Computed values

formula; symmetry; theory; B0 [GPa]
Ho2NiSb4; P-4m2; r2SCAN+rVV10; 80
BiIrS; P213; r2SCAN meta-GGA; 137
Ba2Y(BO3)2Cl; P21/m; r2SCAN meta-GGA; 76
orthorhombic Sn₂MnY; Pbam; r2SCAN meta-GGA; 67
hexagonal terbium hydroxide; P6₃/m; r2SCAN meta-GGA; 84
monoclinic Zr₈MnPb₇O₂₄; Pm; DFT (PBEsol); 132
tetragonal Ta₂Ge; I4/mmm; r2SCAN meta-GGA; 198
orthorhombic CrMoP₂; Pmn2₁; r2SCAN meta-GGA; 120